Computed values

[DFT-PBEsol] ordered GaP0.25As0.5Sb0.25 in Pmm2: theoretical band gap = 0.21 eV
[SevenNet-l3i5 (machine-learned potential)] Mn3Mg2STe4 in R3m (remark: not the ground state; without LO-TO splitting): ω_max(Γ) = 294 cm^-1
[DFT-r2SCAN] CdGeSe2 in P4/mmm: E_form = -0.40 eV per atom
[DFT-PBEsol] AlGa2LaSb4 in C2/m, keeping the InGa2AlSb4 lattice (remark: without LO-TO splitting): ω_max(Γ) = 240 cm^-1
[optB88-vdW] Ag, under biaxial strain of -1.5% in the (111) plane: density of states within about 0.2 eV of the Fermi energy = 0.263 states/eV per atom, average electron speed at the Fermi level = 14.46 10⁵ m/s, free-carrier plasma energy averaged over all directions = 9.206 eV, basal-plane Drude plasma energy ħω_p = 9.242 eV, bare c-axis plasma frequency ωp,c = 9.134 eV, (ρλ)_avg over directions = 8.592 10⁻¹⁶ Ω m²; vs expt.: unstrained Ag (Fm-3m): plasma energy = 9.2 eV (Drude plasma energy), plasma energy = 9.2 eV (optical constants), plasma energy = 9.1 eV (Drude, interband term separate)
[DFT-r2SCAN] NiTe5 in Cmmm, under 1.5 GPa: density of states within about 0.2 eV of the Fermi energy = 0.427 states/eV per atom
[PET-OMat-S (machine-learned potential)] ordered Rb0.5Na0.5AlSi in P4mm (remark: without LO-TO splitting): ω_max(Γ) = 365 cm^-1
[DFT-HSE06] ordered Ta0.5Nb0.5Ni2Al3 in I4/mmm: volume per atom = 13.3 Å³/atom
[DFT-HSE06] ordered Ba0.5Ca0.5N2 in C2: density of states within about 0.4 eV of the Fermi energy = 0.364 states/eV per atom
[PBEsol+D3(BJ)] MgZnO2 in P-6m2: volume per atom = 11.0 Å³/atom
[DFT-r2SCAN] stannite-type Cu2GeSe4Zn, under biaxial strain of +2% in the (001) plane: unit-cell edge length a = 5.690 Å, c = 10.92 Å, ρ = 5.457 g/cm3, mean NN distance = 2.417 Å, min. Zn–1NN distance = 2.499 Å, distance from Zn to its farthest first-shell neighbor = 2.499 Å; vs expt.: unstrained Cu2GeSe4Zn (stannite, I-42m): a = 5.61, c = 11.047 Å (300 K); unstrained Cu2GeSe4Zn (tetragonal stannite, I-42m): density = 5.5 g/cm³ (observed)
[DD-PBE0+SOC] O8Sr6Zr in Fm-3m: theoretical direct band gap = 6.431 eV
[PBEsol+SOC] Cu2NiSiS3Te in Cm: net magnetic moment μ = 0.18 μB per atom
[OFR2] ScTa5 in P-62m: volume per atom = 18.8 Å³/atom
[MACE-MPA-0 (machine-learned potential)] HgZn3O4 in P-4m2: incompressibility = 115 GPa
[WC] Fe2MnTi3 in P4/mmm: density of states within about 0.2 eV of the Fermi energy = 0.556 states/eV per atom, spin polarization around the Fermi energy = -40.39 %, largest local magnetic moment (spin contribution) = 0.640 μ_B